Compound; Space group; Method; Calculated smallest direct gap [eV]
ordered NaSr0.5Ca0.5MgSiN3; C2, #5; DD-r²SCANH; 4.639